| Formula | Symmetry | Case | Theory | Remark | Result |
|---|---|---|---|---|---|
| LiCr4N5 | P-1, #2 | (11-1) face | r2SCAN meta-GGA | - | specific surface energy 1.44 J m-2 |
| RbCaAgSnO4 | P2_1/m, #11 | (001) face | r2SCAN meta-GGA | - | specific surface energy 0.59 J m-2 |
| Y2HfGeN2 | P6_3/mmc, #194 | - | r2SCAN meta-GGA | - | formation energy per atom -1.47 eV atom⁻¹ |
| Ti4In2N | I4_1/amd, #141 | H interstitial (H_{i}) | r2SCAN meta-GGA | - | H–host binding energy for a single guest atom -0.11 eV; change in cell volume induced by one extra hydrogen atom 2.2 Å^3; total magnetic moment of the cell with one extra H atom relative to the pristine cell 0.21 μB |
| LaAcCoAlO6 | P2_1/m, #11 | (112) face, spin polarization neglected | r2SCAN meta-GGA | - | ionization potential 5.45 eV |
| Ca3Ga2 | P4_2/mnm, #136 | - | r2SCAN meta-GGA | - | shear modulus 21 GPa; elastic modulus (E) 53 GPa |
| layered Li2MnO3 | C2/m, #12 | neutral O vacancy (VO), O-rich limit | r2SCAN+rVV10 | - | formation enthalpy 3.77 eV |
| copper(I) hexafluoroarsenate (CuAsF6) | R-3, #148 | (2-1-13) face, slab: large | RPBE | relaxed again to an a axis 10% longer than its try's | ΔE_OOH* (RPBE) 4.12 eV |
| thallium hexafluorogermanate (Tl2GeF6) | R-3m, #166 | - | r2SCAN meta-GGA | - | ρ_calc 6.57 g/cm³; energy above the lowest-energy combination of other phases -53 meV/atom; E_coh 3.94 eV atom⁻¹ |
| Cs4TaV2PN8 | I-42d, #122 | - | r2SCAN+rVV10 | - | mean atomic volume 17.6 Å3/atom |
| Fe5NiAl4 | R3m, #160 | - | r2SCAN meta-GGA | - | mean atomic volume 12.1 Å3/atom |
| Ca2AgCd3As4 | P-3m1, #164 | - | r2SCAN meta-GGA | - | K0 56 GPa |
| Sr4GeSi3O8(OH)8 | C2 | - | HSE06 hybrid DFT | - | minimum vertical separation between the two lowest conduction bands near the CBM (HSE06, up to 5 eV) 1.69 eV |
| Fe5Zn | P4/mmm, #123 | - | r2SCAN meta-GGA | - | formation energy per atom 0.02 eV atom⁻¹ |
| CuAl4P7 | I4_1/a, #88 | - | r2SCAN+rVV10, with faces that a learned potential relaxed and DFT didn't | - | nanoparticle formation energy ΔEf at a size of 5 nm, using slab models relaxed only with a machine-learned interatomic potential -0.270 eV atom⁻¹ |
| ScNb2Al3 | Cmmm, #65 | - | r2SCAN meta-GGA | - | K0 123 GPa |